* hafnium niobium palladium silicide Hf<sub>2</sub>NbPd<sub>15</sub>Si<sub>3</sub> (Cmmm): r2SCAN meta-GGA Hf–neighbour distance averaged over the 12 closest atoms 2.816 Å